Si0.75Ge0.25(110)/SiO2 heterostructure with the Si0.75Ge0.25 epitaxially strained to Si, Si atom (bonded to 1 H at 1.51 Å, 1 O at 1.72 Å and 3 Si at 2.36 to 2.45 Å; bonded to the added H; 0.4 Å into the Si0.75Ge0.25 from the interface) at interstitial H (charge -1; 0.1 Å into the Si0.75Ge0.25 from the interface) in a stack by r²SCAN ΔSCF on HSE06 geometries (remark: atoms' shifts narrowly missed their lab check; one small model of the interface; the frozen core made Si's shifts 12% too large in test molecules) -> ΔBE (Si 2p, same atom, with defect minus without) -0.88 eV
Si2Ti (Fddd), interstitial chromium by r2SCAN (remark: not checked against measurements) -> E_sol(Cr) vs. bulk Cr 2.99 eV
Ti interstitial in a-HfAl2O5, q = +2, midgap Fermi level, mean over the most stable site in each supercell by DD-PBE0 on r²SCAN geometries (remark: not checked against measurements; a learned potential made the glass; the glass settled further in some cells) -> formation energy with μ_Ti set to the energy of an isolated Ti atom -6.31 eV
monoclinic O2Zr (P2_1/c), zirconium-site yttrium adjacent to zirconium-site tantalum, charge -1, spin 1/2, about C1 symmetry, nucleus: Zr with 7 O at 2.05 to 2.28 Å, 3.43 Å from the atom with the most spin by PBEsol on HSE06 geometries -> spin density integrated over the atom's Voronoi cell 0.020 electrons
α-cristobalite SiO2(101) surface with 4.9 single silanol groups per nm², band of the bend of OH bonded to Si (mixed with the Si-O stretch of OH bonded to Si; 2 modes per cell) at the reacting site before the step O-SiMe3* + ZnEt2 → O-ZnEt* + SiMe3Et (earlier: SiMe3(NMe2) binds at O-H and loses NMe2 as HNMe2), 1.6 nm² per periodic cell by PBEsol (remark: such values missed their lab check in r2SCAN+rVV10) -> intensity-weighted band centre (harmonic) 885 1/cm
free-standing GeO2 in the rutile structure (P42/mnm, (110) slab, thickness = 6 cation layers), 2×1 surface cell, unpassivated surfaces, 2 Al_Ge and 1 V_O per 36 Å² supercell, dopants in the first (outermost) cation layer by r²SCAN on r²SCAN+rVV10 geometries (remark: not checked against measurements) -> solution energy (taking up corundum and giving off rutile GeO2) 0.236 eV per Al, change in vacuum-level discontinuity on dopant incorporation (surface near the dopants minus remote surface) -0.73 eV
amorphous Ga2O3, O atom (bonded to 4 Ga; 3.95 Å from the defect) at an O vacancy (charge 0; the missing O was bonded to 4 Ga; nearest metals Ga at 1.2 Å, Ga at 1.7 Å, Ga at 2.2 Å, Ga at 2.5 Å and Ga at 3.5 Å) by r2SCAN (remark: not checked against measurements; a learned potential made the glass; with the core hole its sign may differ) -> initial-state oxygen 1s core-electron binding energy minus its mean value in the film without defects 0.34 eV, O 1s binding energy shift in the initial-state approximation, relative to the same atom without the defect 0.23 eV
aqueous cleavage of the Si-O bond of the silicon oxynitride cluster model Si(NH2)(OH)2-OSiH3 by OH⁻ with N(CH3)4⁺, reactants plus 3 explicit H2O, preformed etchant complex conc. 1 M, associative mechanism by r²SCAN-D4/SMD//B3LYP-D4 (remark: this method missed its lab check; the change with temperature is unreliable) -> log10 of the per-bond transition state theory rate in s⁻¹ at 80 °C with 1 M preformed etchant complex 4.8
atomic Si adsorbed on Si-terminated NiSi2(111) precovered with 5.2 CH3 per nm², slab cell with a surface area of 1.15 nm² by optB88-vdW//rev-vdW-DF2 (remark: the same calculation in rev-vdW-DF2 missed its lab check on clean surfaces) -> formation energy w.r.t. SiH4(g) + H2(g) 0.04 eV, ΔΔE_ads vs. clean surface (positive = weaker binding) 0.13 eV
amorphous indium-gallium oxide (1:2 In:Ga), O atom (bonded to 1 In and 2 Ga; 3.36 Å from the defect) at interstitial H (charge -1; as a hydroxyl; nearest metals Ga at 2.4 Å, Ga at 2.5 Å, Ga at 2.8 Å, In at 2.9 Å and In at 3.2 Å) by r2SCAN (remark: such values missed their lab check; a learned potential made the glass; metals trap two of the electrons, and in HSE06 such forms are almost never as stable as charge +1; includes a lasting rearrangement of the glass) -> electric quadrupole coupling constant C_Q of the O-17 nucleus 4.83 MHz, EFG asymmetry parameter η 0.20
hydroxylated bixbyite Y2O3(111) surface with a bridging OH density of 3.1 nm⁻², reaction O-Y(MeCp)2* + H2O → O-Y(MeCp)(OH)* + MeCpH (co-reactant's ligand exchange; following O-H* + Y(MeCp)3 → O-Y(MeCp)2* + MeCpH; the grafted Y is bonded to one O and one OH of the surface), in-plane supercell area 1.94 nm² by transition-state theory on RPBE//r²SCAN+rVV10 (remark: r2SCAN+rVV10 missed its lab check on barriers; the barrier may be largely the molecule's release from another site) -> log10(rate/s⁻¹) per free site from the gas at 1 Torr, 200 °C -0.8, log10(rate/s⁻¹) per free site from the gas at 1 Torr, 300 °C -0.3, log10(rate/s⁻¹) per free site from the gas at 1 Torr, 400 °C 0.1, log10 k_ads→TS (k in s⁻¹) at 100 °C 3.6, log10 k_ads→TS (k in s⁻¹) at 200 °C 5.6, log10 k_ads→TS (k in s⁻¹) at 300 °C 6.9
4H-CSi, silicon vacancy adjacent to carbon-site sulfur, 4H polytype, charge -1, spin 1/2, on the hexagonal site of C and the quasi-cubic site of Si, about C1 symmetry, nucleus: C with 3 Si at 1.84 to 1.85 Å, with the most spin by DD-PBE0 on HSE06 geometries -> ¹³C Fermi contact term a 96.8 MHz, ¹³C anisotropic hyperfine parameter b (A∥ = a + 2b) 59.8 MHz, spin density integrated over the atom's Voronoi cell 0.681 electrons
AsGa (F-43m), uniaxial tension along [100] superimposed on a constant hydrostatic pressure of 8 GPa, other stress components relaxed, stress and strain relative to the hydrostatic state by r2SCAN (remark: past the first instability in r2SCAN) -> smallest Christoffel matrix eigenvalue ρv² over all directions at 25% tensile strain -0.1 GPa
reactant complex of the gas-phase ligand exchange Ti(CH3)2Cp2 + AlCl3 → Ti(CH3)2CpCl + AlCpCl2, multiplicity = 1 by ωB97X-D3(BJ) -> r(Al–C) for the bond made in the reaction 4.30 Å, Mayer bond order of the new Al–C bond made by the reaction 0.00
substitutional Ga on the Sn site adjacent to a S vacancy in freestanding single-layer 1T-SnS2 by dielectric-dependent range-separated hybrid r²SCAN (remark: the defect holds the carrier little better than the perfect sheet does; such values missed their lab check) -> (2+/+) defect level above the top of the valence band 0.02 eV, (2+/+) defect level below the bottom of the conduction band 3.57 eV, vacuum-aligned ε(+2/+1) -8.01 eV
amorphous InGaZnO4 (a-InGaZnO4), Zn atom (neighbours O at 1.96, 2.12 and 2.15 Å; H at 1.78 Å; nearest metal Zn at 2.51 Å; 1.56 Å from the defect) at an O vacancy holding one H (charge -1; as H on metal; the missing O was bonded to 1 Ga and 3 Zn; nearest metals Zn at 1.6 Å, Zn at 1.8 Å, Ga at 1.9 Å, Zn at 2.0 Å and In at 3.4 Å) by r²SCAN ΔSCF (remark: not checked against measurements; a learned potential made the glass; metals trap two of the electrons, and in HSE06 such forms are almost never as stable as charge +1; without the cell's charged background, about 0.2 eV higher per unit of positive charge) -> Zn 2p core-level shift (CLS) from the mean Zn binding energy in the pristine film 0.01 eV
O_i point defect near the interface of a-ZrO2 on a-SiO2, depth 0.4 Å in amorphous ZrO2 measured from interface 1, bonds to 1 O and 1 Zr in the +2 charge state and to 1 Si and 1 Zr in the -2 state by HSE06 (remark: one site in one model) -> net spin moment of the cell at charge -2 0.00 μB, nearest-neighbor distance of the O atom, to Si, charge state -2 1.582 Å, IAO partial charge on O (charge state -2) -0.87 e
amorphous In-Ga oxide (In:Ga = 3:1), In atom (bonded to 5 O; 3.50 Å from the defect) at an O vacancy (charge 0; the missing O was bonded to 3 In and 1 Ga; nearest metals Ga at 1.6 Å, In at 2.0 Å, In at 2.3 Å, In at 2.7 Å and Ga at 3.4 Å) by r2SCAN (remark: such values missed their lab check, which had only other elements; a learned potential made the glass; it may ionize in a larger cell) -> C_Q(¹¹⁵In) 178 MHz, EFG asymmetry parameter η 0.61
gas-phase ligand exchange CrO2Cl2 + Al(N(CH3)2)3 → CrO2(N(CH3)2)Cl + Al(N(CH3)2)2Cl by r²SCAN-D4//ωB97X-D3(BJ) (remark: not checked against measurements; part of the path wasn't followed, so the barrier may be higher) -> ΔH‡ (298 K, singlet path, vs. separated reactants) -47.5 kJ mol⁻¹
amorphous HfO2 on monolayer WSe2, O atom (bonded to 3 Hf at 2.08 to 2.21 Å; 3.9 Å from the defect's centre; 2.8 Å into the amorphous HfO2 from the interface) at an O vacancy (charge 0; 1.5 Å into the amorphous HfO2 from the interface) in a stack by HSE06 on HSE06+D3(BJ) geometries (remark: one small model of the interface) -> ground-state intrinsic atomic orbital charge q_IAO of O -0.83 e
Pd (Fm-3m), I–vacancy complex by r2SCAN (remark: not checked against measurements; run without spin, though r2SCAN would give the crystal moments; the small cell strains the interstitial, raising its energy) -> log10 of the vacancy-to-host-atom ratio at which half of the iodine is trapped at 100 °C -65.2, log10 of the vacancy-to-host-atom ratio at which half of the iodine is trapped at 400 °C -36.1, log10 of the vacancy-to-host-atom ratio at which half of the iodine is trapped at 800 °C -22.7
gas-phase abstraction reaction of HfF4 with GeH3 to give HfF3 and GeH3F by transition-state theory with Eckart tunneling on ωB97M-V//ωB97X-D3(BJ) (remark: not checked against measurements; strong spin-orbit coupling is left out) -> log10 of the per-collision reaction probability at 100 °C in the high-pressure limit -17.8, log10 of the per-collision reaction probability at 200 °C in the high-pressure limit -14.2, log10 of the per-collision reaction probability at 300 °C in the high-pressure limit -12.2, log10 of the per-collision reaction probability at 400 °C in the high-pressure limit -10.9
Si2Zr (Cmcm), interstitial aluminum by r2SCAN (remark: not checked against measurements) -> E_sol(Al) vs. bulk Al 2.48 eV
second transition state in the aqueous cleavage of the Ge-O bond of GeH3-OH by water, 3 further explicit waters, in pure water, associative path; at this point: Ge-O breaks and 2 H transfers by ωB97M-V/SMD//B3LYP-D4 -> Ge-O WBO (bond to leaving group) 0.31, IAO atomic charge at the Ge centre 0.79 e, IAO charge on the leaving O -0.72 e
a regular Hf-O bond near the interface of HfO2/nitrided SiO2 on Si(001), 1.1 Å into the amorphous SiO2 from interface 2, the first interface of SiO2 with HfO2, total charge 0, reaction: Hf-O + HF → Hf-F + H-O by r²SCAN + transition-state theory with a kT/h prefactor (remark: one path at one site in one model; may include a change elsewhere in the stack; no saddle lies above both ends; not checked against measurements) -> lg(k_f/s⁻¹), ZPE-corrected, at 125 °C -8.9, lg(k_f/s⁻¹), ZPE-corrected, at 400 °C 0.2
amorphous MgSiO3, reaction Mg-O + NH3 → Mg-NH2 + H-O of one molecule with one Mg-O bond, lowest found in a search over such bonds by rev-vdW-DF2 on r²SCAN+rVV10 geometries (remark: the same calculation in r2SCAN+rVV10 missed its lab check on reaction energies; a learned potential made the glass; the search is unsure in glasses with a metal; the attacked bond doesn't fully break) -> ΔE_rxn (vs. free molecule + empty glass, negative = favourable) -0.48 eV
one Se atom on free-standing monolayer h-BN with a mono-H-terminated tetravacancy (one N and its three neighbours removed, 6 terminated rim atoms), at the TS for diffusion through the layer by r²SCAN+rVV10 -> vertical distance from the central plane of the sheet 0.13 Å, Bader charge q on the Se atom -0.24 e, magnetic moment of Se inside the projector-augmented-wave sphere 0.00 μB, d_min(guest Se–sheet N) 1.99 Å, maximum atomic displacement Δr_max within the membrane 0.99 Å, membrane deformation energy 1.67 eV
MgO (Fm-3m), F on O's site next to Sc on Mg's site, charge 0, spin 1, about Cs symmetry, nucleus: F with 3 Mg at 1.95 to 1.98 Å and 1 Sc at 2.34 Å, part of the defect, 2.34 Å from the atom with the most spin by HSE06 (remark: the ground state is unsure; in a test radical the isotropic part was over 25% off the all-electron value) -> smallest-magnitude principal value of the ¹⁹F hyperfine tensor 619 MHz, principal value of A(¹⁹F) with the second-largest magnitude 670 MHz, ¹⁹F principal hyperfine coupling constant (largest in magnitude) 735 MHz, core spin-polarization component of the ¹⁹F isotropic HFCC -23.3 MHz
(Si, Sn) co-doped monoclinic HfO2 (P21/c) with 6.25% Si and 6.25% Sn on the cation sites, relaxed lattice parameters and positions (zero stress), one Hf28Si2Sn2O64 SQS, no configurational averaging by r²SCAN+rVV10 -> ECN of O 3.1, average length of bonds to O 2.073 Å
m-HfO2, hafnium-site tungsten adjacent to hafnium-site magnesium, charge +1, spin 1/2, about C1 symmetry, nucleus: W with 7 O at 1.80 to 2.24 Å, part of the defect, 3.7 Å from the atom with the most spin by DD-PBE0 on HSE06 geometries (remark: transition-metal guests' couplings missed their lab check; this charge is never the stable one; the isotropic part lacks core polarization) -> axial part b of the tungsten-183 hyperfine interaction (A∥ = a_iso + 2b) 0.03 MHz
gaseous MgI2, name: magnesium diiodide by G0W0@ωB97X-D3(BJ)//ωB97X-D3(BJ) -> binding energy of occupied level 1, counted from the highest, with levels of like energy grouped 10.1 eV
SiH3Cl* → SiH2Cl* + H* on Ni/Si-terminated NiSi(111) with 1.9 Me-amd per nm², 1.54 nm² cell, Me-amd: N,N'-dimethylacetamidinate by harmonic transition-state theory on r²SCAN+rVV10//rev-vdW-DF2 (remark: the same calculation in rev-vdW-DF2 missed its lab check on clean surfaces' barriers; an adsorbed state may be short-lived; the layer rearranges into a higher form than its reference, and a lower one may exist; the search may have missed a lower arrangement of the layer; the barrier may be too low, as DFT didn't follow the whole path; getting through the layer probably has a higher barrier) -> log10 k_f(200 °C) in s⁻¹ 11.6, log10 k_f(300 °C) in s⁻¹ 11.6, log10 k_f(400 °C) in s⁻¹ 11.6